DFT results

Formula, Symmetry, Functional, Result, expt.
"WC/HfO2/SiO2 (t_HfO2 = 2.8 nm, t_SiO2 = 0.4 nm)", -, drift-diffusion with the PBEsol/HSE06 barrier, threshold voltage -0.0316 V, -
In4 Ni1 Pa2 Te2, No. 139, r²SCAN, largest atomic moment 1.00 μB; magnetisation 0.00 T; size of the spin polarisation at Fermi level 0.0 %; lead of parallel spins over the best other order -29 meV per magnetic atom, -
fluorite-type MgF2, Fm-3m, r²SCAN, calculated band gap 7.34 eV, MgF2 (P42/mnm): band gap 12.2 eV
CaBe3O4, Ama2, "a learned potential, harmonic, on a structure that the potential relaxed and DFT didn't", "lowest optical phonon at Γ (negative if imaginary) by a learned potential 85 cm⁻¹; highest phonon at Γ without the LO shift by a learned potential 1021 cm⁻¹; lowest phonon among the waves that double the cell (negative if imaginary) by a learned potential 19 cm⁻¹; most imaginary phonon (negative, or 0 if there is none) by a learned potential 0 cm⁻¹; top of the phonon spectrum by a learned potential 1152 cm⁻¹; mean phonon frequency by a learned potential 545 cm⁻¹", -
Lu2 O7 Si2, No. 12, r²SCAN, density 6.24 g/cm³; energy above competing phases -20 meV/atom; cohesive energy 6.93 eV/atom, "density 6.23 g/cm³ (thortveitite type, monoclinic)"
Ba2 Na1 O5 V1, No. 62, r²SCAN, energy of formation -2.78 eV/atom, -
"Si: the Si(001) surface with 3 O added, structure 557d92", -, r²SCAN, energy from the start -1.08 eV, -
Co1 Ga5 Gd1, No. 123, r²SCAN, volume 17.1 Å³/atom, -